Computed values

Hg2 Mg1 S1 Se2 (space group Cmc21), neutral sulfur vacancy, sulfur-rich environment | HSE06 | defect formation energy 2.41 eV
LiBaSb (space group P63/mmc), neutral Ba vacancy, Ba-rich | r2SCAN+rVV10 | defect formation energy 4.03 eV
Au1 La4 Te3 (space group Pm-3m), neutral lanthanum vacancy, lanthanum-rich environment | r2SCAN+rVV10 | defect formation energy 2.31 eV
α-MnMoO4, neutral manganese vacancy, manganese-rich environment | r2SCAN+U | defect formation energy 4.99 eV
Cu1 La1 S1 Te1 (space group P21/c), neutral sulfur vacancy, sulfur-rich environment | r²SCAN | defect formation energy 4.06 eV
Ag2 Ge1 Hg1 Te4 (space group I-4), neutral germanium vacancy, germanium-rich environment | r2SCAN+rVV10 | defect formation energy 1.75 eV
Nb6InBi (space group Pm-3), neutral In vacancy, In-rich | r2SCAN+rVV10 | defect formation energy 4.19 eV
thortveitite-type In2Ge2O7 (space group C2/m), neutral oxygen vacancy, oxygen-rich environment | r²SCAN | defect formation energy 3.11 eV
N2 Th1 Y1 (space group P4/mmm), neutral nitrogen vacancy, nitrogen-rich environment | r²SCAN | defect formation energy 4.24 eV
Na1 Nb2 O7 Sr2 (space group I4/mmm), neutral oxygen vacancy, oxygen-rich environment | r²SCAN | defect formation energy 6.29 eV
HfPtZn (space group Pnma), neutral Zn vacancy, Zn-rich | r²SCAN | defect formation energy 1.53 eV
Sr2NiWO6 (space group I4/m), neutral O vacancy, O-rich | r2SCAN+U | defect formation energy 5.69 eV
Hf7 O16 Si1 (space group P1), neutral oxygen vacancy, oxygen-rich environment | r²SCAN | defect formation energy 6.23 eV
Au6 Ca2 Sb1 (space group P-3), neutral calcium vacancy, calcium-rich environment | r²SCAN | defect formation energy 3.21 eV
O7 V2 Zr1 (space group Pa-3), neutral vanadium vacancy, vanadium-rich environment | r2SCAN+U | defect formation energy 11.06 eV
Ca2 O6 Pt1 Rh1 (space group C2/m), neutral oxygen vacancy, oxygen-rich environment | r²SCAN | defect formation energy 2.71 eV
Al2 Co3 Si1 (space group P-3m1), neutral cobalt vacancy, cobalt-rich environment | r²SCAN | defect formation energy 1.00 eV
As1 S1 Si1 (space group P-1), neutral sulfur vacancy, sulfur-rich environment | r²SCAN | defect formation energy 2.32 eV
Cd1 Cu2 Ge1 S1 Se3 (space group Cm), neutral copper vacancy, copper-rich environment | r²SCAN | defect formation energy 0.32 eV
Ca2GaSnN (space group P21/m), neutral N vacancy, N-rich | r2SCAN+rVV10 | defect formation energy 1.73 eV
Ag1 La1 Si2 (space group Cmcm), neutral lanthanum vacancy, lanthanum-rich environment | r²SCAN | defect formation energy 4.43 eV
Al2 O7 Si2 (space group C2/c), neutral oxygen vacancy, oxygen-rich environment | HSE06 | defect formation energy 5.82 eV
Cu2 Sc1 Te4 Y1 (space group P3m1), neutral copper vacancy, copper-rich environment | r2SCAN+rVV10 | defect formation energy -0.33 eV
sinoite (Si2ON2), neutral nitrogen vacancy, nitrogen-rich environment | r²SCAN | defect formation energy 5.92 eV